DFT results

Crystal, Case, Theory, Remark, Result
"sphalerite-type ZnS(110) with one H2S per topmost Zn, of which one third are split into SH and H", "etch step *Zn + *SH + HI(g) → *Zn-I + H2S(g) (HI turning SH into H2S), 1.22 nm² cell", ωB97M-V//r2SCAN+rVV10, not checked against measurements, "ΔE_rxn (separated reactants → separated products) -0.70 eV; ΔE (separated reactants → separated products, best site) -0.71 eV; ΔE from separated reactants to adsorbed products, prior to desorption -0.15 eV"
the reaction CH3C(CH3)NH* → CH3C(CH3)N* + H* on Al-terminated Ni2Al3(10-11), -, rev-vdW-DF2, not checked against measurements, reaction energy with each species adsorbed separately -0.10 eV